According to rVV10, a sheet of WMo2S4Te2 (Cm) (2 layers) has an energy of cleavage of 0.49 J m-2.
According to r2SCAN+rVV10, a neutral nickel antisite on the platinum site (8-fold site) in Pt$_2$Ni$_3$Sn$_4$ (#156) (36-atom supercell, referenced to the pure elements) has a ΔE$_f$ of 1.08 eV.
At the hybrid DFT (HSE06) level, a bismuth dopant on a mercury site (site 2 of 2) in CuHgSeBr (#51) (substituted fraction x = 1/8) (remark: doubtful: the run may have ended in a false, metastable or unconverged electronic or spin state) shows a calculated largest gap near E$_F$ of 1.463 eV and a calculated energy gap between occupied and unoccupied states of 0.000 eV.
According to MVS, a neutral vacant thallium site in K$_2$TlInO$_4$ (#10) (32 atoms per supercell) has a total spin magnetic moment of the cell of 2.994 μB and a largest single-site spin moment (m$_{max}$) of 0.356 μB.
According to DFT (PBEsol), Au2Ga5 (C2/c) has a DOS within ~0.4 eV of E$_F$ of 0.270 states/eV per atom.
According to DFT (PBEsol), the (10-10) surface of MoCo5 (P-62m) (7.5 Å film) has a DOS within ~0.2 eV of E$_F$ of 1.385 states/eV per atom, a spin polarization around the Fermi energy of -44.13 % and a largest single-site spin moment (m$_{max}$) of 1.483 μB.
According to DFT (PBEsol), Na4BaAs2 (R-3m) has a ΔE$_f$ of -0.59 eV per atom.
At the N12-SX level, a tantalum dopant on a magnesium site in MgC$_2$ (#136) (substituted fraction x = 1/16) shows a calculated largest gap near E$_F$ of 2.311 eV, a calculated energy gap between occupied and unoccupied states of 0.991 eV, a total spin magnetic moment of the cell of 1 μB and a largest single-site spin moment (m$_{max}$) of 0.511 μB.
At the DFT (LDA) level, a neutral antimony antisite on the copper site (site 1 of 11) in Cu$_{11}$Sb$_3$ (#6) (28 atoms per supercell) shows a DOS within ~0.4 eV of E$_F$ of 0.241 states/eV per atom.
At the DFT (r2SCAN) level, a neutral In-on-Sc antisite in Sc2In3GaN6 (C2/m) (36-atom cell, from the pure elements) shows a ΔE$_f$ of 4.30 eV.
At the DFT (PBEsol) level, K$_4$NiO$_4$ (#12) shows a ΔE$_f$ of -1.15 eV per atom.
At the r2SCAN+SOC level, a neutral vacant platinum site (next to 4 Ga and 8 Pt) in TiPt$_6$Ga (#123) (32 atoms per supercell) shows a DOS within ~0.4 eV of E$_F$ of 0.473 states/eV per atom.
At the MS-B86bl level, TaNbMo$_2$C$_4$ (#8) shows a DOS within ~0.4 eV of E$_F$ of 0.524 states/eV per atom.
According to DFT (r2SCAN), a neutral vacant molybdenum site in MoFe$_4$Pt (#216) (24 atoms per supercell) (remark: doubtful) has a DOS within ~0.4 eV of E$_F$ of 0.662 states/eV per atom, a spin polarization around the Fermi energy of -26.49 %, a total spin magnetic moment of the cell of 37.55 μB and a largest single-site spin moment (m$_{max}$) of 2.710 μB.
According to HLE17, Sn substituting for Sb in Al6As5Sb (R3) (1 in 4) has a calculated largest gap near E$_F$ of 1.557 eV and a calculated energy gap between occupied and unoccupied states of 0.000 eV.
At the PET-OMat-S (machine-learned potential) level, RuCoAl$_2$ (#123) shows a cell volume per atom of 12.7 Å³ per atom.
At the DFT (PBEsol) level, Se substituting for Cd in chalcopyrite CdSnP2 (I-42d) (12.5% Se) shows a unit-cell parameter a of 5.922 Å, a c of 11.49 Å, a mean dopant-site bond length (CN = 4) of 2.675 Å and a ΔV$_{atom}$/V$_{atom}$ of 0.479 %.
According to N12, a tellurium dopant on an iodine site in Cs$_2$LiCrI$_6$ (#164) (substituted fraction x = 1/18) has a calculated energy gap between occupied and unoccupied states of 0.251 eV.
According to hybrid DFT (HSE06), CsPbIBr2 (Pmn21) has a ΔE$_f$ of -1.37 eV per atom.
According to optB86b-vdW, Sb substituting for Bi in LiSc2BiO6 (R3) (25% Sb) has a calculated largest gap near E$_F$ of 2.442 eV and a calculated energy gap between occupied and unoccupied states of 2.442 eV.
According to DFT (PBEsol), PbCd$_2$Sn$_2$Te$_5$ (#8) (remark: doubtful: the cell and its end members may not have kept one structure) has an energy of mixing ΔE$_{mix}$ (reference states: PbSn$_4$Te$_5$ and PbCd$_4$Te$_5$, both in space group I4/m) of 2.685 meV atom⁻¹.
At the r2SCAN+SOC level, the (110) surface of NbW (Amm2) (8.3 Å film) shows an electron work function of 3.89 eV.
At the DFT (PBEsol) level, the (11-20) surface of Nb4AlGeC2 (P-6m2) (4.7 Å film) shows an electron work function of 3.91 eV.
At the r2SCAN+rVV10 level, Fe$_2$PtPdNi$_2$ (#123) shows a magnetic moment per atom of 1.37 μ_B/atom.
According to DFT (r2SCAN), the (100) surface of Co3Cu4 (I4mm) (3.7 Å film) has an electron work function of 4.27 eV.
According to rMS-RPBEl, SrLaGa$_2$ (#11) has a DOS within ~0.2 eV of E$_F$ of 0.678 states/eV per atom.
At the SevenNet-0 (machine-learned potential) level, Ba3Ru2ZnO9 (P-3m1) shows a Hill shear modulus of 45.99 GPa, a modulus of elasticity (Hill average) of 122.5 GPa, an elastic modulus C$_{11}$ of 199.6 GPa, an elastic modulus C$_{12}$ of 89.82 GPa, an elastic modulus C$_{13}$ of 74.79 GPa and an elastic modulus C$_{33}$ of 212.4 GPa.
At the MACE-MPA-0+D3(BJ) (machine-learned potential) level, double perovskite La$_2$NiTiO$_6$ (remark: without LO-TO splitting) shows an ω$_{max}$(Γ) of 685 1/cm.
At the DFT (PBEsol) level, Fr₂WBr₆ (Fm-3m) shows a lowest zone-center optical phonon frequency (negative if imaginary) of 37.06 1/cm.
At the hybrid DFT (HSE06) level, Co$_2$Zr$_3$Ge$_4$ (#12) (remark: doubtful: it includes the strain energy of another functional's geometry) shows a ΔE$_f$ of -0.57 eV per atom.
At the PET-OMAD-S (machine-learned potential) level, In$_3$AlSb$_2$As$_2$ (#38) shows a ΔE$_f$ of -0.14 eV per atom.
According to GAM, a tin dopant on a lead site in pyrite-type PbO$_2$ (substituted fraction x = 1/16) has a substitution energy E$_{sub}$ of -2.25 eV.